Computed values

RPBE run on intergranular diffusion of Sn along the Σ5 (310)[001] symmetrical tilt boundary in fcc Rh (remark: the same calculation in r2SCAN missed its lab check) finished: solute segregation energy from the preferred site in bulk rhodium (negative for binding) = -0.52 eV